Calculated properties

Li2CaOsO6 (space group P21/c) was studied in r2SCAN shifted to the HSE06 gap, where its static refractive index n(0) equals 2.67, its ε$_{inf}$ equals 7.11, its index of refraction at 589 nm equals 3.28, its double refraction at long wavelengths equals 0.158, its optical birefringence at 589 nm equals 0.308 and its direct absorption onset at α = 1 μm⁻¹ equals 2.33 eV.
SrLaO$_{2}$I (space group Cmcm, orthorhombic) was studied in r2SCAN+rVV10, where its bulk elastic modulus equals 40 GPa.
CaPdPb (space group Pnma, orthorhombic) was studied in r²SCAN, where its interband contribution to ε$_{2}$ at 3 eV equals 8.9 and its interband contribution to ε$_{2}$ at 5 eV equals 6.0.
Within r2SCAN+rVV10, C$_{18}$H$_{28}$N$_{2}$Si$_{2}$ (space group P$\bar{1}$, triclinic) is found to have a V/N of 9.0 Å3/atom.
Sc$_{6}$CP$_{2}$ (space group P2$_{1}$/c, monoclinic) was studied in r²SCAN, where its NN Sc–C separation equals 2.24 Å and its NN Sc–P separation equals 2.64 Å.
Within r²SCAN, ScTi2NiIr2Al3 (space group Amm2) is found to have an average Bader volume per Sc atom of 10.1 Å^3, an average Bader volume per Ti atom of 9.9 Å^3, an average Bader volume per Ni atom of 24.8 Å^3, an average Bader volume per Ir atom of 28.1 Å^3 and an average Bader volume per Al atom of 8.8 Å^3.
Within r²SCAN, ZrMn6Sn4Ge2 (space group P6/mmm) is found to have a NN Mn–Ge separation of 2.55 Å, a NN Mn–Sn separation of 2.85 Å and a NN Zr–Sn separation of 2.90 Å.
Within r²SCAN, Mo$_{4}$Mn$_{3}$ (space group P6/mmm, hexagonal) is found to have an interband contribution to ε$_{2}$ at 0.5 eV of 121, an interband contribution to ε$_{2}$ at 0.75 eV of 82, an interband contribution to ε$_{2}$ at 1 eV of 70, an interband contribution to ε$_{2}$ at 1.25 eV of 56, an interband contribution to ε$_{2}$ at 1.5 eV of 43 and an interband contribution to ε$_{2}$ at 2 eV of 32.